DFT results

| Formula | System | Method | Remark | Combined IAO charge of all outer-sphere H2O molecules [e] |
|---|---|---|---|---|
| [MoF4(H2O)2]− in water | octahedrally coordinated, quartet spin state | ωB97M-V/SMD//B3LYP-D4 with 12 explicit outer waters | - | -0.10 |
| monocation [BiF(OH)(H2O)3]⁺ in water solution | square pyramidal, singlet | ωB97M-V/SMD//B3LYP-D4 with 12 explicit outer waters | - | 0.29 |
| aqueous [Cu(C2O4)(OH)(H2O)2]⁻ | square pyramidal, doublet, ligand bound by 2 carboxyl O; ligand, in any protonation state: oxalate | ωB97M-V/SMD//B3LYP-D4 with 12 explicit outer waters | - | -0.21 |
| aqueous [Fe(CH3N5)(OH)2(H2O)3]⁺ | octahedral, sextet, ligand bound by 1 ring N, protonated at ring N; ligand, in any protonation state: 5-aminotetrazolate | ωB97M-V/SMD//B3LYP-D4 with 12 explicit outer waters | - | 0.22 |
| monocation [Cu(NH2OH)2]⁺ in water solution | linear, singlet, ligand bound by 2 amine N, protonated at O on N ×2; ligand, in any protonation state: hydroxylamine | ωB97M-V/SMD//B3LYP-D4 with 12 explicit outer waters | - | 0.14 |
| [Zn(C10H12N2O8)]²⁻ in aqueous solution | octahedral, singlet, ligand bound by 2 amine N and 4 carboxyl O; ligand, in any protonation state: ethylenediaminetetraacetate | ωB97M-V/SMD//B3LYP-D4 with 12 explicit outer waters | - | -0.68 |
| [TiO(H3SiO4)(OH)2]− in water | tetrahedral, singlet, ligand bound by 1 O, protonated at O ×3; ligand, in any protonation state: silicate | ωB97M-V/SMD//B3LYP-D4 with 12 explicit outer waters | - | -0.12 |
| [Zn(C4H4O6)(OH)(H2O)4]− in water | octahedral, singlet, ligand bound by 1 carboxyl O, protonated at alcohol O ×2; ligand, in any protonation state: L-tartrate | ωB97M-V/SMD//B3LYP-D4 with 12 explicit outer waters | - | -0.23 |
| [Ni(C5H5N)(H2O)5]²⁺(aq) | octahedral, triplet, ligand bound by 1 ring N; ligand, in any protonation state: pyridine | ωB97M-V/SMD//B3LYP-D4 with 12 explicit outer waters | - | 0.42 |
| aqueous [VF7]²⁻ | pentagonal bipyramidal, singlet | ωB97M-V/SMD//B3LYP-D4 with 12 explicit outer waters | - | -0.32 |
| aqueous [RuF(OH)3(H2O)2] | octahedral, triplet | ωB97M-V/SMD//B3LYP-D4 with 12 explicit outer waters | - | 0.08 |
| monocation [Pb(C2H4NO2)(H2O)3]⁺ in water solution | roughly square pyramidal, singlet, ligand bound by 1 amine N and 1 carboxyl O; ligand, in any protonation state: glycinate | ωB97M-V/SMD//B3LYP-D4 with 12 explicit outer waters | - | 0.22 |
| [MoCl3(OH)(H2O)2](aq) | octahedral, S = 1 | ωB97M-V/SMD//B3LYP-D4 with 12 explicit outer waters | - | 0.35 |
| [Ta(H3SiO4)(OH)4(H2O)](aq) | octahedral, singlet, ligand bound by 1 O, protonated at O ×3; ligand, in any protonation state: silicate | ωB97M-V/SMD//B3LYP-D4 with 12 explicit outer waters | - | 0.20 |
| monocation [In(NO3)2(H2O)4]⁺ in water solution | octahedral, singlet, ligand bound by 2 O; ligand, in any protonation state: nitrate | ωB97M-V/SMD//B3LYP-D4 with 12 explicit outer waters | - | 0.53 |
| [Hf(C2H6O7P2)(H2O)6]²⁺(aq) | square antiprismatic, singlet, ligand bound by 2 phosphoryl O, protonated at alcohol O and phosphoryl O ×2; ligand, in any protonation state: 1-hydroxyethane-1,1-diphosphonate | ωB97M-V/SMD//B3LYP-D4 with 12 explicit outer waters | - | 0.80 |
| monocation [Ca(C2H4NO2)(H2O)5]⁺ in water solution | pentagonal bipyramidal, singlet, ligand bound by 2 carboxyl O; ligand, in any protonation state: glycinate | ωB97M-V/SMD//B3LYP-D4 with 12 explicit outer waters | - | 0.16 |
| [MoOF5(OH)]³⁻ in aqueous solution | pentagonal bipyramidal, doublet | ωB97M-V/SMD//B3LYP-D4 with 12 explicit outer waters | - | -0.75 |
| monocation [Cd(NH2OH)(OH)(H2O)4]⁺ in water solution | octahedral, singlet, ligand bound by 1 amine N, protonated at O on N; ligand, in any protonation state: hydroxylamine | ωB97M-V/SMD//B3LYP-D4 with 12 explicit outer waters | - | 0.10 |
| [Sb(C2H3O2)(OH)2(H2O)](aq) | square pyramidal, singlet, ligand bound by 2 carboxyl O; ligand, in any protonation state: acetate | ωB97M-V/SMD//B3LYP-D4 with 12 explicit outer waters | - | -0.15 |
| [Ce(C2O4)(H2O)6]²⁺(aq) | square antiprismatic, singlet, ligand bound by 2 carboxyl O; ligand, in any protonation state: oxalate | ωB97M-V/SMD//B3LYP-D4 with 12 explicit outer waters | - | 0.66 |
| aqueous [Ni(C3H4N2)(H2O)5]²⁺ | octahedral, triplet, ligand bound by 1 ring N, protonated at ring N; ligand, in any protonation state: imidazole | ωB97M-V/SMD//B3LYP-D4 with 12 explicit outer waters | - | 0.49 |
| monocation [Al(C2O4)(H2O)4]⁺ in water solution | octahedral, singlet, ligand bound by 2 carboxyl O; ligand, in any protonation state: oxalate | ωB97M-V/SMD//B3LYP-D4 with 12 explicit outer waters | - | 0.57 |
| monocation [In(C4H4O4)(H2O)5]⁺ in water solution | octahedral, singlet, ligand bound by 1 carboxyl O; ligand, in any protonation state: succinate | ωB97M-V/SMD//B3LYP-D4 with 12 explicit outer waters | - | 0.42 |
| aqueous [PtCl3(OH)2(H2O)]⁻ | octahedral, singlet | ωB97M-V/SMD//B3LYP-D4 with 12 explicit outer waters | a species may have a lower form | -0.14 |
| [MoO2(C2H5O2)(OH)(H2O)](aq) | octahedral, singlet, ligand bound by 1 alcohol O and 1 alcohol OH, protonated at coordinated alcohol O; ligand, in any protonation state: ethylene glycol | ωB97M-V/SMD//B3LYP-D4 with 12 explicit outer waters | - | 0.11 |
| [VCl2(OH)(H2O)3](aq) | octahedral, S = 1 | ωB97M-V/SMD//B3LYP-D4 with 12 explicit outer waters | - | 0.30 |
| monocation [Zn(C6H5O2)(H2O)4]⁺ in water solution | octahedral, singlet, ligand bound by 1 phenolic O and 1 phenolic OH, protonated at coordinated phenolic O; ligand, in any protonation state: catecholate | ωB97M-V/SMD//B3LYP-D4 with 12 explicit outer waters | - | 0.30 |
| [Mn(NH3)(OH)(H2O)4]²⁺(aq) | spin quintet, in an octahedral ligand field | ωB97M-V/SMD//B3LYP-D4 with 12 explicit outer waters | a structure keeps a stray imaginary mode | 0.46 |
| [Ca(C2O4)(H2O)6](aq) | dodecahedral, singlet, ligand bound by 2 carboxyl O; ligand, in any protonation state: oxalate | ωB97M-V/SMD//B3LYP-D4 with 12 explicit outer waters | - | 0.05 |
| aqueous [HfBr(OH)3(H2O)2] | octahedral, singlet | ωB97M-V/SMD//B3LYP-D4 with 12 explicit outer waters | a species may have a lower form | 0.21 |
| aqueous [Ir(NH3)5(H2O)]³⁺ | octahedral, singlet | ωB97M-V/SMD//B3LYP-D4 with 12 explicit outer waters | - | 0.46 |